Calculated properties

*CH$_3$C(C)CHC(CH)CH$_3$ → *CH$_3$C(C)CHC(C)CH$_3$ + *H over Ru(0001) by rev-vdW-DF2 (remark: this method missed its lab check) -> barrier height from the adsorbed reactant to the transition state 0.16 eV
*CH$_2$CHCH$_2$ → *CH$_2$CHCH + *H over Mo(110) by rev-vdW-DF2 (remark: this method missed its lab check) -> barrier height from the adsorbed reactant to the transition state 0.53 eV